We ran PET-OMat-S (machine-learned potential) on Rb3AuCl2 (space group No. 139) and found that its elastic constant C44 is 3.91 GPa, its Poisson's ratio (Hill average) is 0.265, its longitudinal speed of sound in a polycrystal is 2.296 km/s, its transverse speed of sound in a polycrystal is 1.298 km/s and its elastic Debye temperature is 125.6 K. When Cu2ZnSnSe4 (space group I-42m) is calculated with GGA-PBEsol, the lowest optical phonon at the zone centre (negative if imaginary) is 56.10 cm⁻¹. When InHI (space group No. 71) is calculated with GGA-PBEsol, the volume is 28.7 Å³ per atom. We ran SevenNet-l3i5 (machine-learned potential) on ZrPtO4 (space group No. 109) and found that its volume is 12.4 Å³ per atom.